Computed values

interstitial Y impurity in hydrogenated silicon carbonitride dielectric (amorphous SiCN:H, [H] = 39 at.%), q = +1 e, Fermi level in mid-gap, arithmetic mean over the global-minimum sites of the cells
functional: DD-PBE0 on r2SCAN geometries
remark: not checked against measurements; the glass is a bond-switching model
solution energy (against a free Y atom): -4.96 eV

V2N [P-31m], H trapped at a vacancy of V, H next to 5 V and 2 N, including the vacancy's formation, H taken from H2 gas, removed V referred to the pure element
functional: DFT-r2SCAN
remark: not checked against measurements
solution energy (without zero-point energy): 2.46 eV
solution energy (with zero-point energy): 2.50 eV

an extra Ti atom in amorphous W2C, relaxed from the largest voids, mean over sites
functional: PBEsol on r2SCAN geometries
remark: not checked against measurements; a learned potential made the glass; the glass settled further at some sites
solution energy (against bulk Ti): -0.99 eV

TiO2 glass, one H2 molecule, most favorable site in one cell, center to nearest glass atom 2.49 Å before insertion, shortest contact after insertion 2.33 Å for H–O
functional: rev-vdW-DF2 on r2SCAN+rVV10 geometries
remark: not checked against measurements; a learned potential made the glass
solution energy (from the free gas, negative if bound): 0.09 eV

TaN [P-6m2, hexagonal], Co substitutional on N (Co_{N})
functional: PBEsol on r2SCAN geometries
remark: not checked against measurements
solution energy (against bulk Co and N2): 8.03 eV

Sn interstitial in a-Al2O3, q = +2 e, Fermi level in mid-gap, arithmetic mean over the global-minimum sites of the cells
functional: r2SCAN+rVV10 on r2SCAN geometries
remark: not checked against measurements; a learned potential made the glass
solution energy (against bulk Sn): 1.00 eV
solution energy (against a free Sn atom): -2.38 eV

one extra La atom in organosilicate glass (SiCOH) with a 1:1 methyl:Si ratio, q = 0, average of the lowest-energy sites of the cells
functional: DD-PBE0 on r2SCAN geometries
remark: not checked against measurements; the glass is a bond-switching model
solution energy (against a free La atom): -2.27 eV

CuAl2 [I4/mcm, tetragonal], I interstitial (I_{i}), ground-state configuration, 8 Al and 4 Cu around I, matrix Al forced out of lattice positions, I supplied by HI with loss of H2
functional: DFT-r2SCAN
remark: not checked against measurements; the small cell strains the interstitial, raising its energy
solution energy (without zero-point energy): 4.66 eV
solution energy (with zero-point energy): 4.68 eV

TaC [Fm-3m], N trapped at a vacancy of C, N next to 6 Ta, including the vacancy's formation, N taken from NH3 with release of H2, removed C referred to the pure element
functional: RPBE on rescaled r2SCAN geometries
remark: not checked against measurements
solution energy (without zero-point energy): 0.58 eV
solution energy (with zero-point energy from r2SCAN): 0.15 eV

amorphous hydrogenated silicon carbonitride (a-SiCN:H) containing 39 at.% hydrogen (Si36N22C28H54 model), one H2O molecule, deepest energy well in a single cell, centered 2.08 Å from the closest atom of the undisturbed matrix, with a closest H–H contact of 1.69 Å
functional: r2SCAN on r2SCAN+rVV10 geometries
remark: not checked against measurements; the glass is a bond-switching model; for the intact gas, which may also react with the glass
solution energy (from the free gas, negative if bound): -0.32 eV

Au [Fm-3m, cubic], O–vacancy complex, oxygen uptake from gaseous O2 at a site bordered by 3 Au, counting the cost of creating the vacancy
functional: RPBE on rescaled r2SCAN geometries
remark: not checked against measurements
solution energy (without zero-point energy): 1.42 eV
solution energy (with zero-point energy from r2SCAN): 1.42 eV

Nb [Im-3m, cubic], H–vacancy complex, hydrogen uptake from gaseous H2 at a site bordered by 5 Nb, counting the cost of creating the vacancy
functional: DFT-r2SCAN
remark: not checked against measurements
solution energy (without zero-point energy): 2.04 eV
solution energy (with zero-point energy): 2.05 eV

porous organosilica glass (SiCOH) with Me/Si = 2/3 (simulation cell: Si27C18O45H54), one Cl2 molecule, most favorable site in one cell, center to nearest glass atom 2.83 Å before insertion, shortest contact after insertion 2.86 Å for Cl–O
functional: PBE0-D3(BJ) on r2SCAN+rVV10 geometries
remark: not checked against measurements; the glass is a bond-switching model; for the intact gas, which may also react with the glass
solution energy (from the free gas, negative if bound): -0.41 eV

NiAl [Pm-3m, cubic], Ge substitutional on Ni (Ge_{Ni})
functional: DFT-r2SCAN
remark: not checked against measurements
solution energy (against bulk Ge and bulk Ni): 2.52 eV

TiSi2 [Fddd, orthorhombic], W substitutional on Si (W_{Si})
functional: optB86b-vdW on r2SCAN geometries
remark: not checked against measurements
solution energy (against bulk W and bulk Si): 1.95 eV

ZrO2 glass, one H2 molecule, most favorable site in one cell, center to nearest glass atom 2.21 Å before insertion, shortest contact after insertion 2.28 Å for H–O
functional: rev-vdW-DF2 on r2SCAN+rVV10 geometries
remark: not checked against measurements; a learned potential made the glass; bonds of the glass change; for the intact gas, which may also react with the glass
solution energy (from the free gas, negative if bound): 0.31 eV

amorphous Si4O5N2, one Cl2 molecule, at one cell's lowest site, centred 2.89 Å from the nearest atom of the undisturbed glass, closest contact Cl to O 3.02 Å
functional: r2SCAN on r2SCAN+rVV10 geometries
remark: not checked against measurements; a learned potential made the glass; for the intact gas, which may also react with the glass
solution energy (from the free gas, negative if bound): -0.05 eV

amorphous SiOCN network in which 11% of the atoms are hydrogen (simulation cell Si40O40N18C10H14), one H2 molecule, deepest energy well in a single cell, centered 2.95 Å from the closest atom of the undisturbed matrix, with a closest H–H contact of 2.84 Å
functional: rev-vdW-DF2 on r2SCAN+rVV10 geometries
remark: not checked against measurements; the glass is a bond-switching model
solution energy (from the free gas, negative if bound): -0.16 eV

Pt [Fm-3m, cubic], N interstitial (N_{i}), most favorable site, N 4-fold coordinated to Pt, μ_N referenced to NH3 consumed and H2 formed
functional: DFT-r2SCAN
remark: this method missed its lab check on heats of solution; run without spin, though r2SCAN would give the crystal moments
solution energy (without zero-point energy): 2.96 eV
solution energy (with zero-point energy): 2.57 eV

Ru interstitial in a-Al3O3N, q = +2 e, Fermi level in mid-gap, arithmetic mean over the global-minimum sites of the cells
functional: PBEsol on r2SCAN geometries
remark: not checked against measurements; a learned potential made the glass
solution energy (against bulk Ru): 3.95 eV
solution energy (against a free Ru atom): -3.82 eV

Ru interstitial in hydrogenated amorphous silicon nitride (a-SiN:H, 20 at.% H), q = +3 e, Fermi level in mid-gap, arithmetic mean over the global-minimum sites of the cells
functional: HSE06 on r2SCAN geometries
remark: not checked against measurements; the glass is a bond-switching model; charge or spin leaves the guest in some cells; an electronic state is unsure; the guest binds to a flaw of the glass in some cells; this method may prefer other sites
solution energy (against a free Ru atom): 0.59 eV

Ru2Al3 [I4/mmm, tetragonal], one N atom captured by the Al monovacancy, energetically most favorable Al site, N adjacent to 1 Al and 4 Ru, including the cost of creating the vacancy, relative to gas-phase N2 and elemental Al
functional: r2SCAN+rVV10 on rescaled r2SCAN geometries
remark: not checked against measurements
solution energy (without zero-point energy): 2.89 eV
solution energy (with zero-point energy from r2SCAN): 2.90 eV

organosilicate glass (SiCOH) with CH2 as a quarter of its bridges (modelled as Si32C16O48H32), one Ne atom, at one cell's lowest site, centred 2.73 Å from the nearest atom of the undisturbed glass, closest contact Ne to H 2.74 Å
functional: rev-vdW-DF2 on r2SCAN+rVV10 geometries
remark: not checked against measurements; the glass is a bond-switching model
solution energy (from the free gas, negative if bound): -0.07 eV

HfN [Fm-3m], F trapped at a vacancy of Hf, F next to 3 Hf and 4 N, including the vacancy's formation, F taken from F2 gas, removed Hf referred to the pure element
functional: r2SCAN+rVV10 on rescaled r2SCAN geometries
remark: not checked against measurements
solution energy (without zero-point energy): -0.01 eV
solution energy (with zero-point energy from r2SCAN): 0.04 eV